First-principles data

Compound  Symmetry  Case  Functional  Work function Φ [eV]
AlNb2N3  P6_3/mmc  (10-10) slab  r²SCAN  3.70
SmPd2Pb  Pmma  (001) slab  GGA-PBEsol  3.85
GeSi7  R-3m  (01-12) slab  r²SCAN  5.09
Zr3Ni  Pnma  (001) slab, NM calculation  r²SCAN  3.49
Ir5Si4  P-1  (100) slab  r²SCAN  4.99
Ti2MoN3  P-3m1  (01-12) slab  r²SCAN  3.10
ZrWGe4  P6_422  (10-10) slab  r²SCAN  4.32
TaPt7  P4/mmm  (101) surface  r²SCAN  5.02
NiRuP  F-43m  (110) surface, no spin  r²SCAN  4.75
Rh3Bi4  C2/m  (001) slab  r²SCAN+rVV10  4.27
Ti5Ga2  Imma  (123) slab  GGA-PBEsol  4.08
CaLu2Rh2GeSi2  Cmcm  (010) slab  r²SCAN  3.16